Calculated properties

r²SCAN on HSE06 geometries gives a B interstitial (B_i) in 4H-carborundum (4H polytype, charge 0, spin 1/2, about Cs symmetry, nucleus: Si with 4 C at 1.86 to 1.90 Å, 4.38 Å from the atom with the most spin, mean of 2 alike) (remark: this charge is never the stable one) a site spin magnetisation (Voronoi-cell integration) of 0.009 electrons.

DD-PBE0 on HSE06 geometries gives the C-C pair (C_Si–C_i) in diamond cubic elemental silicon (charge -1, spin 1/2, about C2v symmetry, nucleus: Si with 1 C at 1.85 Å and 3 Si at 2.34 to 2.43 Å, 2.77 Å from the atom with the most spin, mean of 2 alike) a site spin magnetisation (Voronoi-cell integration) of 0.040 electrons.

PBEsol on HSE06 geometries gives a N self-interstitial (N_i) in beta-trisilicon tetranitride (space group #176) (charge 0, spin 1/2, about Cs symmetry, nucleus: Si with 5 N at 1.74 to 1.83 Å, 1.83 Å from the atom with the most spin) a site spin magnetisation (Voronoi-cell integration) of 0.004 electrons.

r²SCAN on HSE06 geometries gives the Ti-vacancy pair (TiHf–VO) in monoclinic hafnium(IV) oxide (space group #14) (charge -2, spin 1, on the O site with 4 Hf at a mean 2.20 Å, about C1 symmetry, nucleus: Hf with 7 O at 2.04 to 2.27 Å, 3.37 Å from the atom with the most spin) a site spin magnetisation (Voronoi-cell integration) of 0.018 electrons.